Computed values

Compound	Space group	Functional	Result
monoclinic NaAgCl₄	P2₁/c, monoclinic	r2SCAN+rVV10 shifted to the HSE06 gap	refractive index n along [010] at λ = 589 nm 2.81; refractive index (589 nm, nearly ⊥ bc plane) 3.04; n(589 nm) at 7° from c 3.34
CaN2F2	C2/m	r2SCAN+rVV10 shifted to the HSE06 gap	refractive index for 589 nm light polarised at an angle of 38° to the a-axis 1.37; refractive index n along [010] at λ = 589 nm 1.38; n(589 nm) at 47° from c 1.48
tetragonal LaYMo₂O₈	I-4, tetragonal	r2SCAN+U shifted to the HSE06 gap	RI at 589 nm (polarization ⊥ c) 2.33; refractive index nc at 589 nm 2.22
monoclinic NaLi₂PdF₈	P2/m, monoclinic	r2SCAN shifted to the HSE06 gap	n(589 nm) at 35° from c 1.57; refractive index n along [010] at λ = 589 nm 1.62; refractive index for 589 nm light polarised at an angle of 36° to the a-axis 1.74